First-principles data

amorphous InGaZnO4 of low density (5.53 g/cm³), O atom (of a hydroxyl; neighbours Ga at 1.84 Å (which has 5 O), Zn at 1.95 Å (4 O); H at 0.962 Å; 0.96 Å from the defect) at interstitial H (charge -1; as a hydroxyl; nearest metals Ga at 2.4 Å, Zn at 2.5 Å, Ga at 2.7 Å, In at 2.9 Å and Zn at 3.0 Å) by HSE06 on r2SCAN geometries (remark: such values missed their lab check; a learned potential made the glass; metals trap two of the electrons, and in HSE06 such forms are almost never as stable as charge +1; includes a lasting rearrangement of the glass; the sign means little, as η is near 1) -> quadrupole coupling C_Q of ¹⁷O -6.99 MHz, field-gradient asymmetry η 0.90
β-silicon nitride, Nb_Si, net magnetization 1 μB (q = 0), 2 μB (q = -1) by HSE06 + one-dimensional multiphonon theory (remark: from an extrapolated curve; other routes probably dominate; such values missed their lab check badly, and real capture can be far faster) -> direct multiphonon capture cross-section at 300 K (electron capture at charge 0) 2e-21 cm², direct multiphonon capture cross-section at 150 K (electron capture at charge 0) 1.3e-21 cm², direct multiphonon capture cross-section at 450 K (electron capture at charge 0) 3.7e-21 cm², direct multiphonon capture coefficient at 300 K (electron capture at charge 0) 2.7e-14 cm³/s, activation energy of the capture cross-section near 300 K (electron capture at charge 0) 0.03 eV
cubic scandium trialuminide (Pm-3m), isolated [100] nanowire with a diameter of 1.3 nm, made, 32-atom Al24Sc8 repeat unit, axial transport at 300 K by RPBE on rescaled r2SCAN geometries (remark: not checked against measurements) -> ballistic conductance (Fermi level shifted by -0.2 eV) 8.56 G₀, ballistic conductance (Fermi level shifted by -0.1 eV) 8.05 G₀, ballistic conductance (Fermi level shifted by +0.1 eV) 6.87 G₀, ballistic conductance (Fermi level shifted by +0.2 eV) 6.51 G₀
clean (111) surface of copper, reaction HCOOH → O2CH* + H* (by O-H scission), 0.88 nm² supercell by rev-vdW-DF2//r2SCAN+rVV10 (remark: r2SCAN+rVV10 missed its lab check on barriers) -> activation barrier (from the adsorbed state) 0.63 eV, transition-state energy (relative to the separated reactants) 0.23 eV
silicon, Zn_Si–V_Si, charge -2, spin 1, about C3v symmetry, nucleus: Si with 3 Si at 2.37 Å, with the most spin, mean of 3 alike by HSE06 hybrid DFT (remark: the isotropic part lacks core polarization) -> isotropic ²⁹Si hyperfine coupling a -238 MHz, axial ²⁹Si hyperfine coupling b (A∥ = a + 2b) -17.8 MHz
wurtzite AlN with Be on 8.33% of the cation sites and Si on 8.33% of the cation sites, stress-free, one quasi-random Al40Be4Si4N48 cell, single domain by DFT-LDA (remark: not checked against measurements) -> elastic constant C11 400 GPa, elastic constant C12 142 GPa, elastic constant C13 112 GPa, elastic constant C33 365 GPa, elastic constant C44 118 GPa
Ga2O3 (amorphous), O atom (of a hydroxyl; neighbours Ga at 1.84 Å (which has 4 O), Ga at 1.87 Å (5 O); H at 1.006 Å; 1.01 Å from the defect) at interstitial H (charge +1; as a hydroxyl; nearest metals Ga at 2.3 Å, Ga at 2.4 Å, Ga at 2.4 Å, Ga at 2.8 Å and Ga at 3.0 Å), broadening = 1 eV, energy calibrated to expt. ZnO peak by r2SCAN with half a core hole (remark: not checked against measurements; a learned potential made the glass) -> peak cross-section of the O K-edge absorption (1st of 2 peaks) 0.89 Mb, peak cross-section of the O K-edge absorption (2nd of 2 peaks) 1.31 Mb
bond-breaking attack of water aided by ethylenediamine on the Si–Si bond of the Si model cluster SiH2(SiH3)-SiH3 in aqueous solution, 3 additional explicit water molecules, 1 M etchant, associative mechanism by LC-ωPBE-D3(BJ)/SMD//B3LYP-D4 (remark: this method missed its lab check) -> Gibbs energy of the fourth transition state relative to the separated reactants (H transfer, 25 °C) 75.6 kJ/mol, Gibbs energy of the product complex relative to the separated reactants (25 °C) -34.0 kJ/mol
hexagonal ruthenium(6-1-50) surface (P6_3/mmc), non-reconstructed, misoriented from (10-10), terraces capped by a narrowly spaced plane pair, energetically preferred edge termination at the PBEsol level, its lowest-coordination site being Ru with 7 nearest neighbors by LDA on rescaled PBEsol geometries (remark: not checked against measurements) -> work function 5.00 eV; vs measured: Ru (hcp, P63/mmc): work function = 4.8 eV (polycrystal)
LiNbO3-type lithium tantalate, H_O, using elemental reference phases for the atomic chemical potentials by HSE06 hybrid DFT (remark: not checked against measurements) -> formation energy with Fermi level in mid gap 3.27 eV, most stable charge with Fermi level in mid gap 1 e, formation energy with Fermi level at valence band top (charge +1) 0.53 eV, formation energy with Fermi level at valence band top (charge 0) 5.52 eV
Ni(CH2CHCH2) adsorbed on the NiSi (010) facet terminated by nickel and silicon (b axis shortest, c axis longest) by rev-vdW-DF2 (remark: this method missed its lab check) -> formation energy (against Ni(s), CH4(g) and H2(g)) 1.19 eV
α-cristobalite SiO2(101) with 4.9 single silanols per nm², etch step (*O)2SiF2 + CH2F2(g) → (*O)SiF3 + *OCH2F (CH2F2 breaking the Si-O back bond; once the site has reacted with 1 HF), 1.63 nm² cell by HSE06-D3(BJ)//r2SCAN+rVV10 (remark: r2SCAN+rVV10 missed its lab check on barriers) -> activation barrier (from the adsorbed state) 2.55 eV, transition-state energy (relative to the separated reactants) 2.25 eV, reverse barrier 2.24 eV, overall barrier (largest rise from any state to a later one) 2.55 eV